- TaNb3V4O20 (Pm, no. 6), hole-type charge carriers: r2SCAN with spin–orbit coupling thermopower at 900 K for a doping level of 1e+18 cm⁻³ 789 μV/K, thermopower at 900 K for a doping level of 1e+19 cm⁻³ 590 μV/K, thermopower at 900 K for a doping level of 1e+20 cm⁻³ 392 μV/K, thermopower at 900 K for a doping level of 1e+21 cm⁻³ 196 μV/K
- Sr3SnTe4 (P4/mmm), electrons: r2SCAN with spin–orbit coupling (remark: The undoped crystal's own electrons and holes change the coefficient by 10 μV/K or more up to 10¹⁸ per cm³ at 900 K, and the second set's often at heavier doping and lower temperature too. Those values hang on the gap, and on giving electrons and holes the same relaxation time. r2SCAN usually makes a gap too narrow. HSE06 gives these bands a gap of 1.06 eV) thermopower at 900 K for a doping level of 1e+18 cm⁻³ -507 μV/K, thermopower at 900 K for a doping level of 1e+19 cm⁻³ -394 μV/K, thermopower at 900 K for a doping level of 1e+20 cm⁻³ -220 μV/K, thermopower at 900 K for a doping level of 1e+21 cm⁻³ -91 μV/K
- Ag2In2SeS3 (C2), electrons: HSE06 with spin–orbit coupling thermopower at 900 K for a doping level of 1e+18 cm⁻³ -401 μV/K, thermopower at 900 K for a doping level of 1e+19 cm⁻³ -213 μV/K, thermopower at 900 K for a doping level of 1e+20 cm⁻³ -77 μV/K
- In2SeS (P3m1), holes: HSE06 with spin–orbit coupling thermopower at 900 K for a doping level of 1e+18 cm⁻³ 622 μV/K, thermopower at 900 K for a doping level of 1e+19 cm⁻³ 440 μV/K, thermopower at 900 K for a doping level of 1e+20 cm⁻³ 248 μV/K, thermopower at 900 K for a doping level of 1e+21 cm⁻³ 88 μV/K